Calculated properties

NiWO4 (space group P2/c), Se substituting for O (next to 1 Ni and 2 W), 1 in 16
functional: WC
remark: not the ground state; doubtful: it includes the strain energy of another functional's geometry
substitutional energy: 5.11 eV

InS (indium sulfide), Sn-on-In substitution (SnIn) in a sheet, 1 in every 18 substituted
functional: GGA-PBEsol
substitutional energy: 1.22 eV

La3NbO7 (lanthanum niobium oxide) (space group C2221), W-on-Nb substitution (WNb), 1 in every 4 substituted
functional: HSE06 hybrid DFT
substitutional energy: 3.03 eV

intermetallic Sr2MgGa3Al4 (space group C222), Ca-on-Sr substitution (CaSr), 1 in every 6 substituted
functional: BEEF-vdW
remark: doubtful: it includes the strain energy of another functional's geometry
substitutional energy: 0.20 eV

AgInSeTe (space group R3m), As substituting for Te, 1 in 7
functional: r2SCAN+SOC
remark: doubtful: it includes the strain energy of another functional's geometry
substitutional energy: 0.70 eV

Ta3WO6 (space group R3), Hf substituting for Ta (site 3 of 3), 1 in 12
functional: PET-OMAD-S (machine-learned potential)
substitutional energy: -1.51 eV

TiGeSe6 (space group P-1), Zr-on-Ti substitution (ZrTi), 1 in every 4 substituted
functional: DFT-LDA
remark: doubtful: it includes the strain energy of another functional's geometry
substitutional energy: -0.53 eV

BaPdAgSb2 (barium palladium silver antimonide) (space group Cmme), Bi-on-Sb substitution (BiSb) (4-fold site), 1 in every 12 substituted
functional: GGA-PBEsol
substitutional energy: 0.36 eV

Sc5ZrAu4 (space group P4/mmm), Zn substituting for Au (site 2 of 2), 1 in 16
functional: OFR2
remark: doubtful: it includes the strain energy of another functional's geometry
substitutional energy: 0.82 eV

triclinic Ag2Mo2O7, Mn-on-Ag substitution (MnAg) (5-fold site), 1 in every 8 substituted
functional: r2SCAN meta-GGA
substitutional energy: -2.24 eV

La2Ru3Fe (space group R-3m), Ba substituting for La, 1 in 8
functional: GGA-PBEsol
substitutional energy: 1.81 eV

intermetallic Hf2Ni3Cu4 (space group C2/m), Mn-on-Hf substitution (MnHf), 1 in every 8 substituted
functional: r2SCAN+rVV10
remark: doubtful: it includes the strain energy of another functional's geometry
substitutional energy: 1.31 eV